the Fe + S⁺ dissociation channel of gas-phase FeS⁺ was studied in ωB97M-V//ωB97X-D3(BJ) (remark: not checked against measurements; a ground state's spin is unsure), where its fragmentation energy at 0 K equals 5.24 eV.
A Bi dopant on a Si site in hexagonal MoSi<sub>2</sub> was studied in HSE06, where its shortest Bi–Mo bond length, q = 0 equals 2.68 Å and its bismuth displacement from the lattice site in the 0 charge state equals 0.03 Å.
Within r²SCAN + Boltzmann transport with a constant mean free path, the Zr-Rh-Sn compound ZrRhSn (P-62c, No. 190) (relaxed using the r2SCAN functional) (remark: not checked against measurements) is found to have an orbital contribution to the transverse MR ratio (3-axis avg., B·λ = 100 T·nm) of 1.1 %, an orbital contribution to the transverse MR ratio (3-axis avg., B·λ = 1000 T·nm) of 48 %, a relative resistivity change from orbital motion in a longitudinal magnetic field, averaged over three axes at Bℓ = 100 T nm of 0.67 % and a relative resistivity change from orbital motion in a longitudinal magnetic field, averaged over three axes at Bℓ = 1000 T nm of 29 %.
SiMe3(NEt2) adsorbed on amorphous Si2N2O with 1.7 NH2, 3.4 OH and 3.4 NH per nm² (molecular adsorption, coverage 0.85 nm⁻²) was studied in r²SCAN+rVV10 (remark: one small patch, and a learned potential made the glass; the surface is metastable, as it has a lower form), where its length of the shortest O-H···N H-bond, measured from the surface H atom to the acceptor equals 1.86 Å, its largest change in d(Si–N) from the free to the adsorbed molecule equals 0.033 Å and its largest change in d(C–N) from the free to the adsorbed molecule equals 0.019 Å.
Within B3LYP-D4/C-PCM, the second transition state in the aqueous cleavage of the Al-O bond of [Al(OH)3-OSi(OH)3]⁻ (a cluster model of a silicate of Al) by HF with H3O⁺ (3 further explicit waters, etchant at 1 mol/L, its parts already together, a path on which the metal first binds the new group; at this point: H transfer) is found to have a r(Al–O_leaving) of 1.901 Å and an imaginary frequency magnitude of 614 1/cm.
A Sn dopant on a Pb site in tetragonal PbTiO<sub>3</sub> was studied in G0W0@r²SCAN + r²SCAN relaxation energies (remark: the host's gap is unsure; not converged with the cell's size; not checked against measurements), where its (2+/0) level relative to the valence band maximum equals 1.18 eV.
Within rev-vdW-DF2, the reaction cod* → cyclo[CCH2CH2CHCHCH2CH2CH]* + H* on Si-terminated IrSi(011) (axes b < a < c) (cod: 1,5-cyclooctadiene) (remark: not checked against measurements) is found to have a reaction energy with each species adsorbed separately of 0.44 eV.
Within one-shot HSE06 on r²SCAN+rVV10 orbitals and geometries, a freestanding (001)-oriented Hf<sub>0.5</sub>Zr<sub>0.5</sub>O<sub>2</sub> thin film 2 cation layers thick, cut from the ferroelectric orthorhombic Pca2_1 phase (P<sub>s</sub> along c, interleaved Hf and Zr atomic layers, double-sided H<sub>2</sub>O adsorption, 2 per side per 26 Å² cell) (remark: the same calculation in r2SCAN+rVV10 missed its lab check; includes the effect of the field from its faces' net charge; it may have no barrier to the lower form; rough, as the bare film leaves this phase; only metastable) is found to have an integral adsorption energy per H<sub>2</sub>O, starting from the uncovered film (negative for exothermic uptake) of -0.963 eV.
A Si atom (bonded to H and 3 C) of intact adsorbed SiHMe3 on clean Ru(0001) surface (at a coverage of 0.99/nm²) was studied in RPBE ΔSCF on r²SCAN+rVV10 geometries (remark: its lab check passed, but had no case like this; at best metastable, as a reacted form is lower), where its Si 2p3/2 core-level binding energy relative to E<sub>F</sub> (calibrated against one experimental peak) equals 100.16 eV.
Within DLPNO-CCSD(T)/CBS//B3LYP-D4 plus ωB97M-V/SMD solvation, the Si-N bond-breaking reaction in wet etching of silicon nitride by aqueous HF plus H<sub>3</sub>O⁺ (cluster model Si(NH<sub>2</sub>)F<sub>2</sub>-NH<sub>2</sub>) (3 additional explicit water molecules, 1 M preassociated etchant, associative pathway) (remark: this method missed its lab check; in ωB97M-V/SMD it lies below a neighboring minimum, so is no barrier from that side) is found to have a G<sub>rel</sub> of the Si–F bond-forming, H-transfer transition state TS1 (25 °C, zero at separated reactants) of 10.4 kJ mol⁻¹, a G<sub>rel</sub> of the 2nd TS (H transfer, 25 °C, reference: reactants at infinite separation) of -64.5 kJ mol⁻¹ and a relative Gibbs energy of TS4 (hydrogen transfer, 25 °C, separated reactants taken as zero) of -128.2 kJ mol⁻¹.
m-ZrO<sub>2</sub> (space group P21/c) with substitutional Gd at 6.25% and Ge at 3.12% of cation sites plus charge-compensating vacancies at 1.56% of O sites (no applied stress, one SQS realization with cell contents Zr<sub>29</sub>Gd<sub>2</sub>GeO<sub>63</sub>) was studied in PBEsol (remark: not checked against measurements), where its smallest pseudocubic lattice constant equals 5.162 Å, its intermediate pseudocubic lattice parameter equals 5.220 Å and its longest pseudocubic lattice constant equals 5.317 Å.
Within r²SCAN+rVV10, perovskite SrTiO3 with 1 Ba for Sr in 4 formula units ((001) film clamped to the lattice of SrVO3, space group Cmm2) (remark: not checked against measurements; for one orientation of the dopants) is found to have a ⟨Ba–X⟩ bond length of 2.763 Å, a shortest nearest-neighbour bond length at Ba sites of 2.683 Å, an effective coordination number of Ba of 11.5, a greatest distance of any Ba atom from its ideal site of 0.10 Å, a ⟨Sr–X⟩ bond length of 2.724 Å and a shortest nearest-neighbour bond length at Sr sites of 2.577 Å.
Within r²SCAN+rVV10//rev-vdW-DF2, WO<sub>2</sub>(C<sub>2</sub>H<sub>4</sub>)Cl(a) → WO<sub>2</sub>Cl(a) + C<sub>2</sub>H<sub>4</sub>(a) on the tungsten (110) surface (remark: this method puts whole depositions too far uphill) is found to have a reaction energy with each species adsorbed separately of -0.32 eV.
Within rev-vdW-DF2, CHNH(ads) → CNH(ads) + H(ads) on the Co(0001) surface is found to have a d(C–H) at the transition state for the bond being cleaved of 1.51 Å, a magnitude of the imaginary frequency at the transition state in the rigid-slab approximation of 700 1/cm, a net atomic Bader charges summed over the adsorbate in the transition state of -0.58 e and a zero-point energy correction to the forward activation energy of -0.16 eV.
Within r²SCAN, a Zn atom (bonded to 5 O; 3.98 Å from the defect) at an O vacancy (charge 0; the missing O was bonded to 3 In and 1 Ga; nearest metals Ga at 1.4 Å, In at 1.9 Å, In at 2.2 Å, In at 2.6 Å and Ga at 3.4 Å) in amorphous InGaZnO4 (remark: not checked against measurements; a learned potential made the glass; with the core hole its sign may differ) is found to have an initial-state zinc 1s core-electron binding energy minus its mean value in the film without defects of 0.08 eV and a Zn 1s binding energy shift in the initial-state approximation, relative to the same atom without the defect of 0.02 eV.
An inhibitor layer of imidazole (bound by imidazole → imidazole*) on amorphous SiO<sub>2</sub> surface with an OH density of 4.1 nm⁻² (supercell area of 1.45 nm²) was studied in optB88-vdW//r²SCAN+rVV10 (remark: r2SCAN+rVV10 missed its lab check on layers' densities and losses; one patch of a glass that a learned potential made; the slab has a lower form; this layer may not form), where its coverage-dependent reaction energy per added molecule (0 to 0.7 molecules per nm²) equals -1.43 eV, its coverage-dependent reaction energy per added molecule (0.7 to 1.4 molecules per nm²) equals -1.02 eV, its coverage-dependent reaction energy per added molecule (1.4 to 2.1 molecules per nm²) equals -1.07 eV, its coverage-dependent reaction energy per added molecule (2.1 to 2.8 molecules per nm²) equals -1.13 eV, its coverage-dependent reaction energy per added molecule (2.8 to 3.4 molecules per nm²) equals -1.00 eV and its coverage-dependent reaction energy per added molecule (3.4 to 4.1 molecules per nm²) equals -1.02 eV.
Within PBE0-D3(BJ)/SMD//B3LYP-D4 with 12 explicit outer waters, the aqueous half-reaction [MoOF(OH)2(H2O)2] + e⁻ ⇌ [MoF(OH)4(H2O)]⁻ (remark: the method's mean absolute error on like measurements is 0.19 V) is found to have a standard-state reduction potential referenced to SHE of -0.68 V.
Within r²SCAN-D4//ωB97X-D3(BJ), dissociative electron capture by Ga(OSiH<sub>3</sub>) to form Ga + SiH<sub>3</sub>O⁻ in the gas phase (remark: not checked against measurements) is found to have a thermodynamic energy threshold E<sub>thr</sub> at 0 K of 1.82 eV.
gaseous Cu(acac)2 (acac: acetylacetonate) was studied in PBE0-D3(BJ), where its Cu-O coordination bond length, from central Cu to ligand O equals 1.911 Å, its q<sub>IAO</sub>(Cu) of the central atom equals 1.28 e and its Bader partial charge on the central copper atom equals 1.25 e.
Within r²SCAN, an O atom (bonded to 3 Ga; 3.61 Å from the defect) at an O vacancy holding one H (charge -1; as H on metal; the missing O was bonded to 3 Ga; nearest metals Ga at 1.9 Å, Ga at 2.0 Å, Ga at 2.6 Å, Ga at 3.2 Å and Ga at 3.4 Å) in amorphous In-Ga oxide (In:Ga = 1:5) (remark: such values missed their lab check; a learned potential made the glass; metals trap two of the electrons, and in HSE06 such forms are almost never as stable as charge +1) is found to have a C_Q (e²qQ/h) of ¹⁷O of 4.31 MHz and an EFG asymmetry parameter η of 0.51.
Within r²SCAN+rVV10, h-BN-like Al<sub>0.75</sub>Sc<sub>0.25</sub>N with 4.17% Lu substitution on the cation sublattice, layers constrained to be planar (no applied stress, one SQS realization with cell contents Al<sub>34</sub>Sc<sub>12</sub>Lu<sub>2</sub>N<sub>48</sub>) is found to have a Q<sub>Bader</sub>(Al), mean of 2.51 e, a Q<sub>Bader</sub>(Sc), mean of 1.88 e, a Q<sub>Bader</sub>(Lu), mean of 1.93 e and a Q<sub>Bader</sub>(N), mean of -2.33 e.
Within LDA, SrTiO<sub>3</sub> in the perovskite structure with 1 La and 1 N substituting for Sr and O, respectively, per 8 f.u. (zero-stress geometry in C2, lowest-energy atomic arrangement found, axes chosen so that a<sub>pc</sub> ≤ b<sub>pc</sub> ≤ c<sub>pc</sub>) (remark: not checked against measurements; functionals disagree on whether it's polar; the cell is polar, so this may be a frozen ferroelectric's response; omits the quantum motion that keeps real SrTiO3 non-polar; includes local shifts around the defects) is found to have an ionic polarization calculated from formal charges of 4.1 μC/cm².
Within r²SCAN, c-Ge (Fd-3m) at a substitutional Sn doping level of 8.1×10²⁰ cm⁻³ (atomic fraction 1.85%) (regularly spaced neutral dopants, constrained to the pristine r2SCAN cell, no SO coupling, CBM assigned to the L point) (remark: the same calculation in HSE06 missed its lab check; other states lie between the host-like edges; the band edge that is followed isn't the host's outermost in this method) is found to have a calculated doping-induced band gap change between the host-like band edges of -0.007 eV.
A H dopant on a N site in indium nitride (InN) (q = +2) was studied in PBEsol (remark: the host's gap nearly or wholly closes in this functional; rough, as an atom is too loosely held to be harmonic), where its stretching force constant between hydrogen and each of its 3 nearest indium atoms equals -0.7 eV/Å² and its spring constant along the line from hydrogen to the 4th closest indium atom equals -0.8 eV/Å².
the third intermediate in the aqueous cleavage of the Si-N bond of Si(NH2)2(OH)-N(SiH3)2 (a cluster model of silicon nitride) by acid hydrolysis with H3O⁺ (3 further explicit waters, etchant at 1 mol/L, associative path; at this point: adduct) was studied in B3LYP-D4/C-PCM, where its r(Si–N_leaving) equals 1.797 Å.
Within scalar-relativistic ωB97M-V, an isolated pair of neutral Be and Cu atoms (lowest electronic state found, head-on collision, by centre-of-mass energy) (remark: not checked against measurements) is found to have an apsis of the collision at 1000 eV of 0.2946 Å and an apsis of the collision at 3000 eV of 0.1792 Å.
Within HSE06 ΔSCF on r²SCAN+rVV10 geometries, a C atom (in CO2; bonded to 2 O, and to Si of the surface) of reacted CO2 (inserted into a surface Si-Si bond) on (2×1)-reconstructed Si(100) surface with each dimer atom capped by one H (at a coverage of 0.85/nm²) (remark: not checked against measurements; other products may be lower; less sure, as electrons probably drifted into a level that the hole pulls down) is found to have a shift in C 1s core ionisation energy relative to carbon attached to 2 O in CO<sub>2</sub> gas of -5.57 eV.
Within HSE06 on r²SCAN+rVV10 geometries, Al<sub>0.67</sub>Sc<sub>0.33</sub>N (wurtzite), La content 8.33% of cation sites ((0001) layer, -2% biaxial strain, one quasi-random Al<sub>28</sub>Sc<sub>16</sub>La<sub>4</sub>N<sub>48</sub> structure, lowest polarization-inversion path found with no constraint on the path, 48 formula units) is found to have a calculated bandgap (at the transition state) of 3.62 eV.
the aqueous equilibrium [CeF6]²⁻ + F⁻ ⇌ [CeF7]³⁻ was studied in PBE0-D3(BJ)/SMD//B3LYP-D4 with no outer waters (remark: the same calculation in ωB97M-V/SMD missed its lab check; the method's mean absolute error on like measurements is 8.8 log units), where its common logarithm of the equilibrium binding constant at 25 °C equals -0.7.
The reaction [C5H13O2Si]* + Ru(tmm)(CO)3 → [C5H13O2Si]Ru(tmm)(CO)2* + CO (Ru(tmm)(CO)3 = tricarbonyl(trimethylenemethane)ruthenium) at a full inhibitor layer of trimethoxy(propyl)silane (bound by Si(nPr)(OMe)3 + H* → SiC5H13O2* + CH4O; 1.6 per nm²) on amorphous Ta<sub>2</sub>O<sub>5</sub> surface with an OH density of 4.7 nm⁻² (1.27 nm² surface unit cell, gas-phase pressure of 10 Pa) was studied in transition-state theory on r²SCAN+rVV10 (remark: not checked against measurements; an unconfirmed saddle; one patch of a glass that a learned potential made; the slab has a lower form; with estimated vibrations), where its log10(ν / s⁻¹) of the reaction out of the adsorbed state at 250 °C equals 13.3 and its decadic logarithm of the rate coefficient in s⁻¹ for reaction out of the adsorbed state at 250 °C equals -4.9.
Within ωB97M-V//ωB97X-D3(BJ), gas-phase bond cleavage in AlCl2(NSi2H6)⁺ yielding neutral Cl and a rearranged isomer of AlCl(NSi2H6)⁺ (remark: not checked against measurements) is found to have a fragmentation energy at 0 K of 2.40 eV.
Within rev-vdW-DF2//r²SCAN+rVV10, the reaction Ru(chd)(CO)3 → Ru(chd)(CO)2* + CO* (Ru(chd)(CO)3 = tricarbonyl(1,3-cyclohexadiene)ruthenium) at a full inhibitor layer of pyridine (bound by pyridine → C5H4N* + ½ H2; 4.5 per nm²) on pristine TiN(100) (supercell area of 1.78 nm²) (remark: not checked against measurements; a higher saddle may lie on the way; from a constrained structure, not a true saddle) is found to have a TS energy relative to separated reactants of 1.89 eV and a ΔE<sub>TS</sub>, inhibited minus uninhibited surface, each at its best site of 2.35 eV.